First-principles data

When Rb5AuSb2 (R-3m) is calculated with hybrid DFT (HSE06), the computed direct gap E<sub>g</sub>^dir is 1.68 eV, the computed band gap including spin-orbit coupling is 1.33 eV and the computed spin-orbit-corrected direct band-gap energy is 1.51 eV. When monoclinic Cs<sub>2</sub>ZrI<sub>4</sub>Br<sub>2</sub> (C2/m) is calculated with hybrid DFT (HSE06), the computed direct gap E<sub>g</sub>^dir is 2.89 eV, the computed band gap including spin-orbit coupling is 2.65 eV and the computed spin-orbit-corrected direct band-gap energy is 2.68 eV.